{"compound": "Be2 Cd1 Te4 Zn1", "space_group": "I-4", "method": "HSE06 with spin-orbit coupling where it matters, averaged at 300 K, over all directions", "average hole effective mass (HSE06) [m₀]": 0.46}
{"compound": "Cu3 Ga3 P8 S4 Si5", "space_group": "I-4", "method": "HSE06 with spin-orbit coupling where it matters, averaged at 300 K, over all directions", "average hole effective mass (HSE06) [m₀]": 0.84}
{"compound": "Al1 In1 P2", "space_group": "Pmn2_1", "method": "HSE06 with spin-orbit coupling where it matters, averaged at 300 K, over all directions", "average hole effective mass (HSE06) [m₀]": 0.45}
{"compound": "AgZnBeAlTe4", "space_group": "I-4", "method": "HSE06 with spin-orbit coupling where it matters, averaged at 300 K, over all directions", "average hole effective mass (HSE06) [m₀]": 0.54}